Computed values

Rh4ScMg (space group No. 216), neutral hydrogen at an interstitial site (H_i), 24-atom cell, chemical potentials of the pure elements by WC (remark: doubtful: it includes the strain energy of another functional's geometry) => formation energy E_f -0.10 eV